First-principles data

SiCl(CH3)3 + HBr → SiBrCl(CH3)2 + CH4 TS (protolysis, gas phase), reaction path with spin multiplicity 1; ωB97X-D3(BJ); Si-C distance (breaking bond) 2.14 Å; Si-C Mayer bond order (breaking bond) 0.61; H-Br distance (breaking bond) 1.94 Å; H-Br Mayer bond order (breaking bond) 0.33; Si-Br distance (forming bond) 2.86 Å; Si-Br Mayer bond order (forming bond) 0.37
Cu (space group Fm-3m), randomly placed Ag atoms on Cu sites, 12.0 per 100 lattice sites; LDA on PBEsol geometries; density of states at the Fermi level 0.30 states/(eV atom)
amorphous indium gallium zinc oxide with an atomic ratio of In:Ga:Zn = 3:1:2, In atom (neighbours O at 2.08, 2.13, 2.21, 2.30 and 2.30 Å; H at 2.09 Å; nearest metal Zn at 3.16 Å; 2.07 Å from the defect) at an O vacancy holding two H (charge 0; as two H on metals; the missing O was bonded to 4 In; nearest metals In at 2.1 Å, In at 2.2 Å, In at 2.5 Å, In at 2.5 Å and Ga at 3.6 Å); r2SCAN (remark: not checked against measurements; a learned potential made the glass; with the core hole its sign may differ); initial-state In 1s binding-energy shift (relative to its element's mean in the defect-free film) 0.60 eV; initial-state In 1s binding-energy shift (relative to the same atom without the defect) 0.50 eV
α-cristobalite SiO2(101) with 4.9 single silanols per nm², Mn atom (in C5H5Mn; bonded to 5 C, and to 2 O of the surface) of the adsorbed product of the step O-H* + MnCp2 → O-Mn(C5H5)* + CpH, coverage 0.61 per nm²; r2SCAN ΔSCF on r2SCAN+rVV10 geometries (remark: not checked against measurements; the product may have lower forms; about the mean of a spin-split line; less sure for a transition metal in a compound); initial-state part of the Mn 2p3/2 shift (relative to Mn bonded to 8 C in gaseous Mn(MeCp)(CO)3) -0.89 eV
rutile GeO2 (space group P42/mnm), F on O's site next to Ga on Ge's site, charge 0, atom: Ga with 5 O at 1.87 to 1.94 Å and 1 F at 2.07 Å, part of the defect; r2SCAN; Bader charge of Ga (ground state) 2.05 e
regular C-O bond adjacent to the SiO2/4H-SiC(1-100) interface, 0.4 Å into the amorphous SiO2 from interface 1, total charge 0, reaction: C-O + HF → C-F + H-O; RPBE + transition-state theory with a kT/h prefactor (remark: one path at one site in one model; may include a change elsewhere in the stack; not checked against measurements); log10 of the zero-point-corrected forward rate per second (at 125 °C) -9.4; log10 of the zero-point-corrected forward rate per second (at 400 °C) 0.0; log10 of the zero-point-corrected reverse rate per second (at 125 °C) 3.8; log10 of the zero-point-corrected reverse rate per second (at 400 °C) 7.7
the aqueous cleavage of the Ge-Si bond of GeH(SiH3)2-SiH3 (a cluster model of SiGe) by NH2O⁻, 3 further explicit waters, etchant at 1 mol/L, direct path with no adduct; ωB97M-V/SMD//B3LYP-D4 (remark: this method missed its lab check); electronic energy of the reactant complex relative to the separated reactants -34.5 kJ/mol; electronic energy of the intermediate relative to the separated reactants (with the bond broken and a new group on the center) 55.3 kJ/mol; electronic energy of the second transition state relative to the separated reactants (Ge-O forms and H transfer) 88.1 kJ/mol; electronic energy of the product complex relative to the separated reactants -20.7 kJ/mol
beta-Ga2O3, molybdenum atom occupying a gallium lattice site, Ga site surrounded by 6 O atoms averaging 2.00 Å away, m_tot(q = +1) = 2 μB, m_tot(q = 0) = 3 μB; DD-r2SCAN (remark: such barriers missed their lab check, and real ones can be far lower); classical capture barrier from the configuration-coordinate curves (electron capture at charge +1) 0.17 eV; Marcus capture barrier (electron capture at charge +1) 0.18 eV